According to MACE-MPA-0 (machine-learned potential), SnGe$_{3}$ [Cmcm] has a ΔE$_{f}$ of 0.0 eV/atom.
At the MACE-MPA-0 (machine-learned potential) level, Ac4CuAg3O4SeS3 [Cm] shows a ΔE$_{f}$ of -2.1 eV/atom.
At the MACE-MPA-0 (machine-learned potential) level, VS$_{3}$ [P-1] (remark: doubtful: it includes the strain energy of another functional's geometry) shows a ΔE$_{f}$ of -0.6 eV/atom.
According to r2SCAN+rVV10, CaHOF [Pmn21] has a ΔE$_{f}$ of -2.9 eV/atom.
According to r2SCAN+SOC, Hf$_{3}$RuZn$_{2}$ [P4/mmm] (remark: doubtful: it includes the strain energy of another functional's geometry) has a ΔE$_{f}$ of -0.4 eV/atom.
At the PET-OMat-S (machine-learned potential) level, Ti$_{4}$Co$_{4}$Cu$_{4}$Ga$_{2}$AlIn [I-42m] shows a ΔE$_{f}$ of -0.3 eV/atom.
At the DFT-LDA level, Ti6C2N [P42/mnm] (remark: doubtful: it includes the strain energy of another functional's geometry) shows a ΔE$_{f}$ of -1.0 eV/atom.
According to r²SCAN, Mn4Co4SiGe3 [Pm] has a ΔE$_{f}$ of -0.3 eV/atom.
According to optB88-vdW, Hf$_{4}$NbZn$_{5}$ [P4/mmm] (remark: doubtful: it includes the strain energy of another functional's geometry) has a ΔE$_{f}$ of -0.1 eV/atom.
At the GGA-PBEsol level, Mn$_{2}$CrCGe [I4/mcm] (remark: doubtful) shows a ΔE$_{f}$ of -0.2 eV/atom.
According to HSE, CaNi$_{4}$Ga$_{6}$ [P-6m2] has a ΔE$_{f}$ of -0.4 eV/atom.
At the GGA-PBEsol level, Zr5NbAu2 [P-4m2] shows a ΔE$_{f}$ of -0.4 eV/atom.
According to HSE, InGa3S6 [P1] has a ΔE$_{f}$ of -0.7 eV/atom.
According to DFT-LDA, Mg$_{2}$La$_{8}$In [C2/m] (remark: doubtful: it includes the strain energy of another functional's geometry) has a ΔE$_{f}$ of -0.1 eV/atom.
At the PET-OMat-S (machine-learned potential) level, In$_{5}$Al [Cmmm] (remark: doubtful: it relaxed to a cell whose proportions differ from the given one's by over 8%) shows a ΔE$_{f}$ of 0.1 eV/atom.
According to PET-OMAD-S (machine-learned potential), Zn$_{3}$Se$_{2}$Te [Cc] has a ΔE$_{f}$ of -0.6 eV/atom.